rutile (TiO₂), point defect V_Ti, net spin moment: 2 μB for charge 0, 1 μB for charge -1 / r2SCAN (remark: one charge is never the lowest (negative U); one vibration describes it poorly; depends on the cell's size; such values missed their lab check) / effective phonon energy (charge 0, along the 0/-1 configuration coordinate): 19 meV / Huang Rhys factor (charge -1, from the geometry of charge 0): 47 / effective phonon energy (charge -1, along the 0/-1 configuration coordinate): 26 meV
hexagonal GaN, Fᵢ-Li_Ga complex, net spin moment: 0 μB for charge +1, 1 μB for charge 0 / DD-r²SCAN (remark: the same atoms are lower as another defect; the spin is unsure; may be a broken-symmetry spin state; such values missed their lab check) / effective phonon energy (charge +1, along the +1/0 configuration coordinate): 29 meV / relaxation energy (charge 0, from the geometry of charge +1): 0.86 eV / Huang Rhys factor (charge 0, from the geometry of charge +1): 25 / effective phonon energy (charge 0, along the +1/0 configuration coordinate): 31 meV / emission width at 0 K (electron capture at charge +1): 0.38 eV
monoclinic HfO2 (P21/c), F on O's site next to Lu on Hf's site, on the O site with 3 Hf neighbours at a mean 2.08 Å, net spin 1 μB at charge +1 and 0 μB at charge 0 / DD-r²SCAN (remark: such values missed their lab check) / effective phonon energy (charge +1, along the +1/0 configuration coordinate): 26 meV / relaxation energy (charge 0, from the geometry of charge +1): 1.40 eV / Huang Rhys factor (charge 0, from the geometry of charge +1): 43 / effective phonon energy (charge 0, along the +1/0 configuration coordinate): 28 meV / emission width at 0 K (electron capture at charge +1): 0.55 eV